Computed values

Ga6 Hf10 N1 (space group P-31m) / r2SCAN meta-GGA / states at the Fermi level per eV per atom of its element (Hf 5d) 1.12 / states at the Fermi level per eV per atom of its element (Ga 4s) 0.008 / states at the Fermi level per eV per atom of its element (Ga 4p) 0.21 / states at the Fermi level per eV per atom of its element (N 2p) 0.13
Ni5 Pu1 (space group P6/mmm) / r2SCAN meta-GGA / states at the Fermi level per eV per atom of its element (Pu 6d) 0.32 / states at the Fermi level per eV per atom of its element (Pu 5f) 1.63 / states at the Fermi level per eV per atom of its element (Ni 3d) 0.59